Computed values

| compound | case | method | remark | energetically favored charge state with EF at the VBM of silicon [e] | q at EF = E_CBM of Si [e] |
|---|---|---|---|---|---|
| Se on the Si site near the interface of SiO2 on Si(001) | located in Si, interface 1 at a distance of 3.7 Å | r²SCAN | one site in one model; shallow levels aren't counted | 2 | 0.00 |
| Au on the Si site near the interface of Si4O5N2 on Si(001) | located in Si, interface 1 at a distance of 3.4 Å | HSE | one site in one model; shallow levels aren't counted | 1 | -1 |
| a Si dangling bond (backed by two Si and one O) with As in place of the Si near the interface of HfO2 on Si(001) | 0.5 Å into the Si from interface 1, the upper (001) face of Si against HfO2 | TASK | one site in one model; shallow levels aren't counted | 0.00 | -2 |